{"compound": "Sc2AsSe", "system": "(11-20) film, about 10 Å thick ({110} on the underlying cubic axes), with Sm for the outermost Sc", "method": "PBEsol", "average nearest-neighbor distance ⟨d_NN⟩ [Å]": 2.687, "distance between the outermost atomic planes [Å]": 7.945, "separation between a replacement atom and the closest atom in the rest of the thin film [Å]": 2.702}
{"compound": "(110)-oriented TiW surface", "space_group": "Cmme", "system": "5.1-Å-thick slab", "method": "r2SCAN", "average nearest-neighbor distance ⟨d_NN⟩ [Å]": 2.585, "film thickness measured between the outermost atomic centers [Å]": 3.756, "shortest interatomic distance [Å]": 2.483}
{"compound": "Ga2S3 (gallium(III) sulfide)", "space_group": "Cm", "system": "(010) facet, 5.5-Å-thick slab", "method": "PBEsol", "average nearest-neighbor distance ⟨d_NN⟩ [Å]": 2.185, "film thickness measured between the outermost atomic centers [Å]": 6.009, "shortest interatomic distance [Å]": 2.122}
{"compound": "(10-10)-oriented Al6Sc2Y surface", "space_group": "P6/mmm", "system": "6.7-Å-thick slab", "method": "r2SCAN", "average nearest-neighbor distance ⟨d_NN⟩ [Å]": 2.764, "film thickness measured between the outermost atomic centers [Å]": 4.767, "shortest interatomic distance [Å]": 2.568}
{"compound": "CaS2Y", "system": "film, in (110) orientation,, approximately 11 Å thick, {100} in cubic notation, with cadmium replacing the outermost calcium", "method": "PBEsol", "average nearest-neighbor distance ⟨d_NN⟩ [Å]": 2.722, "distance between the outermost atomic planes [Å]": 8.564, "separation between a replacement atom and the closest atom in the rest of the thin film [Å]": 2.763}
{"compound": "(11-20)-oriented CdPb2Se4Sn surface", "space_group": "R3m", "system": "10.5-Å-thick slab", "method": "HSE06", "average nearest-neighbor distance ⟨d_NN⟩ [Å]": 2.745, "film thickness measured between the outermost atomic centers [Å]": 8.997, "shortest interatomic distance [Å]": 2.547}
{"compound": "(100)-oriented Ag2AuSn surface", "space_group": "I-4m2", "system": "6.5-Å-thick slab", "method": "r2SCAN", "average nearest-neighbor distance ⟨d_NN⟩ [Å]": 2.857, "film thickness measured between the outermost atomic centers [Å]": 4.761, "shortest interatomic distance [Å]": 2.816}
{"compound": "(010)-oriented AsGaInSb surface", "space_group": "Cm", "system": "4.3-Å-thick slab", "method": "r2SCAN", "average nearest-neighbor distance ⟨d_NN⟩ [Å]": 2.516, "film thickness measured between the outermost atomic centers [Å]": 3.301, "shortest interatomic distance [Å]": 2.397}